Computed values

cubic double perovskite BYNO(1 1 0) slab, 8.9 Å thick film by DFT (PBEsol) => surface energy per unit area 1.33 J m⁻²
NbV4Si3 (space group I4/mcm) by r2SCAN meta-GGA => formation energy per atom -0.54 eV per atom
tetragonal platinum(II) sulfide, -0.75% biaxial strain in the (001) plane by DFT (PBEsol) => length of lattice vector a 3.449 Å, unit cell dimension c 6.106 Å; vs experiment: unstrained PtS (cooperite, P42/mmc): a = 3.47, c = 6.11 Å (298 K, X-ray diffraction)
AgLi5AlSn (space group R3m) by DFT (PBEsol) => N(E) within ~0.4 eV of E_F 0.327 states/eV per atom
AlIn2GaN4 (space group Cm) by PET-OMAD-S (machine-learned potential) => enthalpy of mixing ΔH_mix from the Pm end members In3GaN4 and Al3GaN4 39.02 meV atom⁻¹
MoSe2, sheet by DFT (PBE) => length of lattice vector a 3.320 Å, mean nearest-neighbor separation 2.543 Å, distance between the outermost atomic planes 3.342 Å, average bond length from Se to its 3 closest atoms 2.543 Å
NbMoS4 (space group Pmma), Sb replacing Nb, 1 in every 4 substituted by PBE+D3(BJ) => substitution energy E_sub 4.91 eV
InGa3As2Sb2 (space group P3m1), neutral vacant Ga site (site 2 of 3), 32-atom supercell at +1.6% (0001) epitaxial strain by DFT (PBE) => largest atomic spin magnetic moment 0.062 Bohr magnetons
LiInO2 (lithium indium oxide) (space group R-3m), (11-20) slab, 9.5 Å thick film by PBE0@PBE => EA 3.25 eV
Y2GeSiO7 (space group Cm) by PBE0@PBE => theoretical maximum gap around the Fermi energy 7.120 eV, theoretical HOMO-LUMO gap 7.120 eV
FePd (space group R-3m), Mn substituting for Fe, 1 in 16 by DFT (PBE) => N(E) within ~0.4 eV of E_F 0.966 states/eV per atom, spin polarization ratio near the Fermi energy -65.40 %, total spin magnetic moment of the cell 52.57 Bohr magnetons, largest atomic spin magnetic moment 3.667 Bohr magnetons
TaNbC2(0 1 0) slab (space group C2/m), 7.9 Å thick film by r2SCAN meta-GGA => vacuum work function 3.84 eV